CePm3S8Tl4 [#166]
functional: r²SCAN+rVV10
net moment μ_net not counting the promethium 4f electrons: 1 μB per formula unit
μ0M excluding Pm 4f moments: 0.027 T

CeLi2PmSe4 [#10]
functional: DFT-r2SCAN
net moment μ_net not counting the promethium 4f electrons: 0.00 μB per formula unit

CeCl5Pm [#11]
functional: r²SCAN+U
net moment μ_net not counting the promethium 4f electrons: 2 μB per formula unit
μ0M excluding Pm 4f moments: 0.12 T

Ce3LaN6Pm2 [#12]
functional: DFT-r2SCAN
net moment μ_net not counting the promethium 4f electrons: 0.00 μB per formula unit